Computed values

gaseous CrO2Br2, name: dibromodioxochromium | ωB97X-D3(BJ) | Cr partial atomic charge (Hirshfeld): 0.64 e | net charge on each O atom from Hirshfeld population analysis: -0.23 e | net charge on each Br atom from Hirshfeld population analysis: -0.09 e
gaseous CrS3⁻, doublet, anion of: chromium trisulfide | ωB97X-D3(BJ) | Cr partial atomic charge (Hirshfeld): 0.27 e | net charge on each S atom from Hirshfeld population analysis: -0.42 e | Hirshfeld N_α − N_β for the Cr atom: 2.08 | Hirshfeld spin population per S atom: -0.36
gaseous CrI3⁻, quintet, anion of: chromium triiodide | ωB97X-D3(BJ) | Cr partial atomic charge (Hirshfeld): 0.24 e | lowest Hirshfeld partial charge on any I atom: -0.42 e | most positive iodine Hirshfeld atomic charge: -0.41 e | Hirshfeld N_α − N_β for the Cr atom: 3.81 | lowest integrated spin density on a single I atom (Hirshfeld partitioning): 0.06 | max. Hirshfeld spin on any one I atom: 0.07
gaseous CrO2(OH)2⁺, doublet, cation of: dihydroxodioxochromium | ωB97X-D3(BJ) | Cr partial atomic charge (Hirshfeld): 0.98 e | lowest Hirshfeld charge on a terminal O atom bonded to the central Cr: -0.07 e | maximum Hirshfeld charge among terminal O ligands on the Cr center: -0.02 e | sum of the O and H Hirshfeld charges in each hydroxo ligand: 0.06 e | Hirshfeld N_α − N_β for the Cr atom: -0.30 | minimum spin population (Hirshfeld) of a terminal oxygen atom bound to the central chromium: 0.35
gaseous Cr(acac)2, name: bis(acetylacetonato)chromium | ωB97X-D3(BJ) | Cr partial atomic charge (Hirshfeld): 0.51 e | Hirshfeld charge on each acetylacetonato ligand: -0.26 e | Hirshfeld N_α − N_β for the Cr atom: 3.74 | Hirshfeld spin population on each acetylacetonato ligand: 0.13
gaseous CrOF3⁺, singlet, cation of: trifluorooxochromium | ωB97X-D3(BJ) | Cr partial atomic charge (Hirshfeld): 1.13 e | O partial atomic charge (Hirshfeld): 0.00 e | net charge on each F atom from Hirshfeld population analysis: -0.04 e
gaseous CrO(OH), name: hydroxooxochromium | ωB97X-D3(BJ) | Cr partial atomic charge (Hirshfeld): 0.66 e | Hirshfeld net atomic charge of the lone O substituent at the central Cr: -0.42 e | q_Hirshfeld(OH): -0.24 e | Hirshfeld N_α − N_β for the Cr atom: 3.12 | integrated spin density on the monoatomic O ligand of the central Cr (Hirshfeld partitioning): -0.15 | Hirshfeld spin density on the hydroxide ligand: 0.03